Calculated properties

ferroelectric alpha-K2ZnBr4, neutral bromine vacancy (site 4 of 4), 28-atom cell, chemical potentials of the pure elements
functional: WC
remark: doubtful: it includes the strain energy of another functional's geometry
defect formation enthalpy ΔHf: 3.76 eV